Computed values

Sc4Pt7As6 (space group Im-3m) | r²SCAN | net magnetic moment μ 0.00 μB/atom
Ba4Sr2C9 (space group C2/m) | r²SCAN | net magnetic moment μ 0.00 μB/atom
Nb3Cd (space group P4/nmm) | r²SCAN | net magnetic moment μ 0.00 μB/atom
ZnB2O4 (space group I-4) | r²SCAN | net magnetic moment μ 0.00 μB/atom
Sc2Ni3Si (space group P63/mmc) | r²SCAN | net magnetic moment μ 0.00 μB/atom
hexagonal Th₅Si₄ (space group P6/mmm) | r²SCAN | net magnetic moment μ 0.00 μB/atom
Ta2Nb3Te4 (space group C2/m) | r²SCAN | net magnetic moment μ 0.00 μB/atom
monoclinic CsKAgNbS₄ (space group C2/c) | r²SCAN | net magnetic moment μ 0.00 μB/atom
orthorhombic Cs₂HfSe₃ (space group Cmcm) | r²SCAN+rVV10 | net magnetic moment μ 0.00 μB/atom
zavaritskite (BiOF) (space group P4/nmm) | r²SCAN | net magnetic moment μ 0.00 μB/atom
rhombohedral Ti₂(OH)₂C (space group R3̄m) | r²SCAN+D4 | net magnetic moment μ 0.00 μB/atom
monoclinic RbNa₃Lu₄Hf₂O₁₂ (space group C2/m) | r²SCAN | net magnetic moment μ 0.00 μB/atom
FeNi2Rh (space group P4/mmm) | r²SCAN | net magnetic moment μ 1.38 μB/atom
orthorhombic CaB₅C₂N₂H₃ (space group Cmc2₁) | r²SCAN | net magnetic moment μ 0.00 μB/atom
rhombohedral Zr₂VAl₃ (space group R3̄m) | r²SCAN | net magnetic moment μ 0.00 μB/atom
orthorhombic Ca₂ScO₃ (space group Immm) | r²SCAN | net magnetic moment μ 0.00 μB/atom